crystal  space group  functional  result
Mo3PtS7Te  Pm  DFT-LDA  density of states within about 0.4 eV of the Fermi level 0.157 states/eV per atom
Ni2PtCo3W2  No. 25  GGA-PBEsol  volume 12 Å³ per atom